DFT results

As4P in Cm
functional: optB86b-vdW
near-Fermi-level density of states (DOS, window half-width ≈ 0.4 eV): 0.141 states/eV per atom